WC predicts that fluorite-type cobalt disilicide (-3% biaxial strain in the (001) plane) has a density of states within about 0.2 eV of the Fermi level of 0.342 states/eV per atom and a mean Fermi velocity of 7.304 10⁵ m/s. PW91 predicts that CoCuAl2 (space group P4/mmm, tetragonal) (at 5 GPa) has a density of states within about 0.2 eV of the Fermi level of 0.394 states/eV per atom, a mean Fermi velocity of 5.392 10⁵ m/s, a spin polarisation near the Fermi level of 1.97 % and a largest spin moment on one atom of 0.448 μB. LDA (VWN) predicts that CoPt2NiAl4 (space group Amm2, orthorhombic) has a density of states within about 0.2 eV of the Fermi level of 0.450 states/eV per atom. DFT-PBEsol predicts that Fe6GaSb (space group P-6m2, hexagonal) (spins alternating (0001) planes) has a density of states within about 0.2 eV of the Fermi level of 1.023 states/eV per atom, a spin polarisation near the Fermi level of 4.71 % and a largest spin moment on one atom of 2.074 μB.